Q: What does r²SCAN give for MnAg2Au9 [P4/mmm]?
A: The volume is 17.3 Å³/atom.

Q: What does r2SCAN+rVV10 give for C18H24N6NiS4 [C2]?
A: The mean electron effective mass is 12.00 m_e.